Simulation summary

Crystal; Space group; Case; Method; Result
Ba6SnO8; Fm-3m; -3% biaxial strain in the (001) plane; PET-MAD-S 1.6 (machine-learned potential); "total energy per atom referenced to zero strain 19.64 meV/atom; average of the two in-plane principal stresses (tension taken as positive) -5.341 GPa"
cubic AlPd3; Fm-3m, no. 225; -; SCAN+rVV10; mean atomic volume 14.3 A^3/atom